Computed values

BaPt₂Al₂ (P4/nmm, #129) by r2SCAN meta-GGA → ρ 9.18 g/cc, energy relative to competing phases 63 meV/atom, energy of cohesion 5.08 eV per atom, density of states at the Fermi level 0.51 per eV per atom
Li3CuTe2 (Ibam) by r2SCAN meta-GGA → ρ 4.35 g/cc, energy relative to competing phases 59 meV/atom, energy of cohesion 3.05 eV per atom
NiIn₂ (R3̄m, #166) by r2SCAN meta-GGA → ρ 8.31 g/cc, energy relative to competing phases 39 meV/atom, energy of cohesion 3.31 eV per atom, density of states at the Fermi level 0.32 per eV per atom
L12 TiPd₃ by r2SCAN meta-GGA → ρ 10.32 g/cc, energy relative to competing phases 9 meV/atom, energy of cohesion 4.89 eV per atom, density of states at the Fermi level 0.30 per eV per atom
LaRh₂As₂ (P4/nmm, #129) by DFT (PBE) → ρ 8.71 g/cc, energy relative to competing phases -40 meV/atom, energy of cohesion 5.29 eV per atom, density of states at the Fermi level 0.74 per eV per atom
chalcopyrite CuAlS₂ by r²SCAN+rVV10 → ρ 3.53 g/cc, energy relative to competing phases -53 meV/atom, energy of cohesion 4.48 eV per atom; vs expt.: density = 3.47 g/cm³ (chalcopyrite)
K2BaO2 (P-3m1) by r²SCAN+rVV10 → ρ 3.96 g/cc, energy relative to competing phases 40 meV/atom, energy of cohesion 3.77 eV per atom
tetragonal BaCN₂ by r2SCAN meta-GGA → ρ 4.51 g/cc, energy relative to competing phases -438 meV/atom, energy of cohesion 5.75 eV per atom; vs expt.: BaCN2 (orthorhombic, Pn21a or Pnma): density = 3.11 g/cm³ (single crystal, X-ray density, X-ray diffraction)
PdAc2O4 (I4/mmm) by r2SCAN meta-GGA → ρ 9.15 g/cc, energy relative to competing phases 40 meV/atom, energy of cohesion 5.98 eV per atom, density of states at the Fermi level 0.39 per eV per atom
SrPd₆Sn (P4/mmm, #123) by r2SCAN meta-GGA → ρ 10.13 g/cc, energy relative to competing phases 90 meV/atom, energy of cohesion 4.14 eV per atom, density of states at the Fermi level 0.32 per eV per atom
PbCdTeO6 (P-31c) by r²SCAN+rVV10 → ρ 7.59 g/cc, energy relative to competing phases 17 meV/atom, energy of cohesion 3.84 eV per atom
SrAgAs (P6₃/mmc, #194) by r²SCAN+rVV10 → ρ 6.12 g/cc, energy relative to competing phases -58 meV/atom, energy of cohesion 3.65 eV per atom
Nb₅As₄ (I4/m, #87) by DFT (PBE) → ρ 7.44 g/cc, energy relative to competing phases 14 meV/atom, energy of cohesion 5.83 eV per atom, density of states at the Fermi level 0.38 per eV per atom
BaPt (P6₃/mmc, #194) by DFT (PBE) → ρ 8.89 g/cc, energy relative to competing phases -58 meV/atom, energy of cohesion 4.51 eV per atom, density of states at the Fermi level 0.25 per eV per atom
CsVB₂O₆ (Pmn2₁, #31) by r2SCAN meta-GGA → ρ 3.46 g/cc, energy relative to competing phases 34 meV/atom, energy of cohesion 6.02 eV per atom
NdTaO₄ (C2/c, #15) by r2SCAN meta-GGA → ρ 8.11 g/cc, energy relative to competing phases -61 meV/atom
Bi₂MoO₆ (Fmm2, #42) by r²SCAN+U → ρ 8.00 g/cc, energy relative to competing phases 13 meV/atom; vs expt.: Bi2MoO6 (γ, koechlinite, Pca21): density = 8.26 g/cm³ (pycnometry)
Ba2Sr2Pd11Cd2 (R-3m) by r2SCAN meta-GGA → ρ 8.48 g/cc, energy relative to competing phases 81 meV/atom, energy of cohesion 3.73 eV per atom, density of states at the Fermi level 0.40 per eV per atom
ThOsSi (P4/nmm, #129) by r2SCAN meta-GGA → ρ 11.99 g/cc, energy relative to competing phases -10 meV/atom, energy of cohesion 6.95 eV per atom, density of states at the Fermi level 0.39 per eV per atom
α-NaFeO₂ by r²SCAN+U → ρ 4.33 g/cc; vs expt.: NaFeO2 (phase not stated): density = 4.05 g/cm³
KPdTe (P4/nmm, #129) by r²SCAN+rVV10 → ρ 5.47 g/cc, energy relative to competing phases 146 meV/atom, energy of cohesion 3.26 eV per atom, density of states at the Fermi level 0.80 per eV per atom
SrRuSi (P4/nmm, #129), no spin by DFT (PBE) → ρ 4.79 g/cc, energy of cohesion 4.89 eV per atom, density of states at the Fermi level 0.38 per eV per atom
Lu3InSe6 (R-3) by DFT (PBEsol) → ρ 7.09 g/cc
Pt₇Rh₂Te₈ (R3̄m, #166) by r²SCAN+rVV10 → ρ 11.40 g/cc, energy relative to competing phases 47 meV/atom, energy of cohesion 4.69 eV per atom, density of states at the Fermi level 0.48 per eV per atom
ReAlSi (Cmcm, #63) by r2SCAN meta-GGA → ρ 9.93 g/cc, energy relative to competing phases 50 meV/atom, energy of cohesion 5.74 eV per atom
SnB₂O₃F₂ (P31m, #157) by r²SCAN+rVV10 → ρ 4.60 g/cc, energy relative to competing phases -32 meV/atom, energy of cohesion 5.87 eV per atom
ThPtGe₃ (I4mm, #107) by r²SCAN+rVV10 → ρ 10.94 g/cc, energy relative to competing phases 108 meV/atom, energy of cohesion 5.57 eV per atom, density of states at the Fermi level 0.33 per eV per atom
Zr₂OsPdAs₂ (P2₁/m, #11) by DFT (PBEsol) → ρ 10.53 g/cc, density of states at the Fermi level 0.24 per eV per atom
Li₂MgTi₂N₄ (P4̄m2, #115) by r2SCAN meta-GGA → ρ 3.18 g/cc, energy relative to competing phases 156 meV/atom, energy of cohesion 4.94 eV per atom
ScAlF6 (R-3) by r²SCAN+rVV10 → ρ 3.16 g/cc, energy relative to competing phases -8 meV/atom, energy of cohesion 5.76 eV per atom
Ra₂PdAg (Fm3̄m, #225) by r²SCAN+rVV10 → ρ 8.46 g/cc, energy relative to competing phases 75 meV/atom, energy of cohesion 2.99 eV per atom, density of states at the Fermi level 0.48 per eV per atom
Ni₃₁Ge₆Si₆ (P3, #143) by r2SCAN meta-GGA → ρ 8.50 g/cc, energy relative to competing phases 14 meV/atom, energy of cohesion 4.90 eV per atom, density of states at the Fermi level 0.61 per eV per atom